{"compound": "In3P2As", "space_group": "Imm2", "system": "(010) surface, 6.3 Å film", "method": "LDA", "calculated energy gap [eV]": 0.43}
{"compound": "BaSrTiSnO6", "space_group": "F-43m", "system": "potassium-for-barium substitution (KBa), 1 of 4 replaced", "method": "r2SCAN", "remark": "doubtful: it includes the strain energy of another functional's geometry", "substitutional energy [eV]": 4.72}